DFT results

triclinic VHgO3 (space group P-1, no. 2) was studied in r²SCAN+rVV10, where its calculated minimum direct band gap equals 2.31 eV.
tetragonal As8O4 (space group I-42m, no. 121) was studied in HSE06, where its calculated E_gap equals 1.68 eV.
rhombohedral Zr3RbC2O2 (space group R-3m, no. 166) (wavelength: 633, thickness: 10) was studied in PBEsol, where its colour coordinate b* equals 0.00, its chroma C* equals 16, its solar-weighted absorptance of a planar surface equals 60 %, its T_vis (daylight, 10 nm thick film) equals 62 %, its hyperbolic window width ΔE equals 0.88 eV and its reflectivity difference ΔR between polarisations at λ = 633 nm equals 9 points.
Within LAK, tetragonal CsHSe (space group P4/nmm, no. 129) is found to have a calculated smallest vertical gap minus band gap with the Lebeda–Aschebrock–Kümmel (LAK) functional of 0.18 eV.